According to r²SCAN, Gd2Pd2In [P4/mbm] has a largest atomic magnetic moment of 7.07 μ_B, a magnetisation μ0M of 0.00 T, an absolute value of the spin polarization at EF of 0.00 % and an energy of the lowest non-ferromagnetic order relative to the ferromagnetic state of -10 meV per magnetic atom.
At the r²SCAN level, Na6Sr18InRu5O36 [P-3, No. 147] (remark: the magnetic order is undecided) shows a largest atomic magnetic moment of 1.47 μ_B, a magnetisation μ0M of 0.16 T and an absolute value of the spin polarization at EF of 100 %.
According to r2SCAN+rVV10, RbGd2CuTe4 [Cmcm] has a largest atomic magnetic moment of 7.01 μ_B, a magnetisation μ0M of 0.00 T and an energy of the lowest non-ferromagnetic order relative to the ferromagnetic state of -5 meV per magnetic atom.
According to r²SCAN, ScZrMnNi3 intermetallic [R3m, No. 160] has a largest atomic magnetic moment of 3.14 μ_B, a magnetisation μ0M of 0.42 T, an absolute value of the spin polarization at EF of 2 % and an energy of the lowest non-ferromagnetic order relative to the ferromagnetic state of 62 meV per magnetic atom.
At the r2SCAN+rVV10 level, AgFeMo2O8 [C2/c] shows a largest atomic magnetic moment of 3.89 μ_B, a magnetisation μ0M of 0.00 T and an energy of the lowest non-ferromagnetic order relative to the ferromagnetic state of -10 meV per magnetic atom.
According to HSEsol, Ti7VO8(SO4)8 [P1, No. 1] (remark: the magnetic order is undecided) has a largest atomic magnetic moment of 0.69 μ_B and a magnetisation μ0M of 0.02 T.
At the r2SCAN+rVV10 level, YbNiSb [F-43m] (remark: the magnetic order is undecided) shows a largest atomic magnetic moment of 0.52 μ_B, a magnetisation μ0M of 0.00 T and an absolute value of the spin polarization at EF of 0.00 %.
According to r²SCAN, Ta7Cr [R-3m] has a largest atomic magnetic moment of 2.65 μ_B, a magnetisation μ0M of 0.00 T, an absolute value of the spin polarization at EF of 0.00 % and an energy of the lowest non-ferromagnetic order relative to the ferromagnetic state of -155 meV per magnetic atom.
At the r²SCAN level, Rb4CuSi2O7 [P-1, No. 2] shows a largest atomic magnetic moment of 0.62 μ_B, a magnetisation μ0M of 0.00 T and an energy of the lowest non-ferromagnetic order relative to the ferromagnetic state of -1 meV per magnetic atom.
According to r2SCAN+rVV10, Y5Pb3 intermetallic [P63/mcm, No. 193] (remark: the magnetic order is undecided) has a largest atomic magnetic moment of 0.04 μ_B, a magnetisation μ0M of 0.02 T, an absolute value of the spin polarization at EF of 0.00 % and an energy of the lowest non-ferromagnetic order relative to the ferromagnetic state of 0.0 meV per magnetic atom.
According to r2SCAN+U, Fe3Te3O9(TeO3) [P21/c, No. 14] has a largest atomic magnetic moment of 3.95 μ_B, a magnetisation μ0M of 0.00 T and an energy of the lowest non-ferromagnetic order relative to the ferromagnetic state of -48 meV per magnetic atom.
At the r²SCAN level, Hf3Co2Zn3 intermetallic [P-62m, No. 189] shows a largest atomic magnetic moment of 0.78 μ_B, a magnetisation μ0M of 0.00 T, an absolute value of the spin polarization at EF of 0.00 % and an energy of the lowest non-ferromagnetic order relative to the ferromagnetic state of -18 meV per magnetic atom.
At the r²SCAN level, Ti2CrB2 (titanium chromium boride) [P4/mbm, No. 127] shows a largest atomic magnetic moment of 1.46 μ_B, a magnetisation μ0M of 0.00 T, an absolute value of the spin polarization at EF of 0.00 % and an energy of the lowest non-ferromagnetic order relative to the ferromagnetic state of -63 meV per magnetic atom.
According to r²SCAN, Mn8Si (manganese silicide) [Fmm2, No. 42] has a largest atomic magnetic moment of 3.62 μ_B, a magnetisation μ0M of 0.51 T and an absolute value of the spin polarization at EF of 1 %.
At the r²SCAN level, Sc6Zr2N [P-3m1] shows a largest atomic magnetic moment of 0.72 μ_B, a magnetisation μ0M of 0.31 T and an absolute value of the spin polarization at EF of 76 %.
At the r2SCAN+U level, CaCu3Sn4O12 (calcium copper tin oxide) [Im-3, No. 204] shows a largest atomic magnetic moment of 0.70 μ_B, a magnetisation μ0M of 0.16 T and an energy of the lowest non-ferromagnetic order relative to the ferromagnetic state of 1 meV per magnetic atom.